Calculated properties

Li2CdSiO4 (No. 12), -2.4% (001) biaxial strain; PBE; hole mass (harmonic mean over directions) 1.243 m_e; energy relative to the unstrained cell 8.124 meV/atom; mean in-plane stress, positive in tension -5.675 GPa
KNbO3 (Pm-3m); WC (remark: doubtful); hole mass (harmonic mean over directions) 1.457 m_e
ZrSiC2 (No. 186); PBE; hole mass (harmonic mean over directions) 0.230 m_e
AlBN2 (No. 115), (110) in-plane biaxial strain of +2%, no out-of-plane cell relaxation; r²SCAN+D3(BJ); hole mass (harmonic mean over directions) 0.689 m_e; energy relative to the unstrained cell 11.51 meV/atom; mean in-plane stress, positive in tension 12.04 GPa
Pb3ZrF10 (Pmmm); PBE (remark: doubtful); hole mass (harmonic mean over directions) 1.855 m_e
GaLuO3 (R-3); PBEsol (remark: doubtful); hole mass (harmonic mean over directions) 1.679 m_e
vanadyl trifluoride (VOF3) (No. 14), -1.5% (010) biaxial strain; PBE+D3(BJ) (remark: doubtful); hole mass (harmonic mean over directions) 6.155 m_e
yttrium monoaluminate (YAlO3) (No. 12); PBE (remark: doubtful); hole mass (harmonic mean over directions) 1.354 m_e
SrMgTi2O6 (No. 107); PBEsol+U (remark: doubtful); hole mass (harmonic mean over directions) 1.422 m_e
WMoS4 (P-6m2), +1.5% biaxial strain in the (0001) plane, other dimensions held; LDA; hole mass (harmonic mean over directions) 0.629 m_e
BaNCTeCl (No. 11), +2.4% (100) biaxial strain; PBE (remark: doubtful); hole mass (harmonic mean over directions) 1.785 m_e
aluminum monophosphide (AlP) (No. 205); LDA; hole mass (harmonic mean over directions) 0.290 m_e
cubic calcium titanium trioxide; PBEsol (remark: doubtful); hole mass (harmonic mean over directions) 1.150 m_e
InGa3Al2P6 (No. 146), -1% strain applied along the [1-100] axis; PBEsol; hole mass (harmonic mean over directions) 0.299 m_e; energy relative to the unstrained cell 0.857 meV/atom; uniaxial stress, positive in tension -1.253 GPa
Sc3Y2Al3N8 (No. 8); r2SCAN; hole mass (harmonic mean over directions) 1.025 m_e
cadmium(II) telluride (CdTe); AM05; hole mass (harmonic mean over directions) 0.145 m_e [expt.: hole mass = 0.66 m_e (zincblende)]
ZnIn2SiO6 (No. 148); PBEsol (remark: doubtful); hole mass (harmonic mean over directions) 1.610 m_e
SnSiO4 (P2); r2SCAN (remark: doubtful); hole mass (harmonic mean over directions) 5.109 m_e
InScN2 (No. 123); SCAN (remark: doubtful); hole mass (harmonic mean over directions) 0.521 m_e
HgZnS2 (Cm), +1.5% uniaxial strain along [010]; PBEsol; hole mass (harmonic mean over directions) 0.218 m_e; energy relative to the unstrained cell 0.942 meV/atom; uniaxial stress, positive in tension 0.901 GPa
zinc chromite (ZnCr2O4) (No. 141); PBEsol; hole mass (harmonic mean over directions) 2.307 m_e; shear modulus (Hill average) 64.65 GPa; Young's modulus (Hill average) 174.7 GPa; largest spin moment on one atom 2.288 μB; Poisson's ratio (Hill average) 0.351
LaLuAl2O6 (No. 121); PBE; hole mass (harmonic mean over directions) 1.122 m_e
Mg5HgS6 (No. 156); PBEsol; hole mass (harmonic mean over directions) 0.487 m_e
α-lithium metaaluminate; PBEsol; hole mass (harmonic mean over directions) 1.703 m_e
beta-quartz silicon(IV) oxide, +1.2% (0001) biaxial strain; r2SCAN (remark: doubtful); hole mass (harmonic mean over directions) 2.452 m_e
8H-carborundum (No. 186), +1.6% (0001) biaxial strain; PBE; hole mass (harmonic mean over directions) 0.499 m_e; mean in-plane stress, positive in tension 8.626 GPa [expt.: unstrained SiC (phase not stated): hole mass = 1 m_e (mean value)]
ScGe2SbTe5 (P3m1); LDA (remark: doubtful: the gap is so narrow that the bands may be inverted); hole mass (harmonic mean over directions) 0.081 m_e
PbCdSSe (Pmm2); LDA (remark: doubtful); hole mass (harmonic mean over directions) 0.646 m_e
RbYOTe (No. 25); r2SCAN; hole mass (harmonic mean over directions) 0.415 m_e
cubic SrSnO3 (Pm-3m), at 5 GPa; r2SCAN (remark: doubtful); hole mass (harmonic mean over directions) 1.009 m_e
Ge5SiN8 (No. 82), +1% (001) biaxial strain; PBEsol (remark: doubtful); hole mass (harmonic mean over directions) 1.439 m_e
Al2NP (No. 187); PBE; hole mass (harmonic mean over directions) 1.333 m_e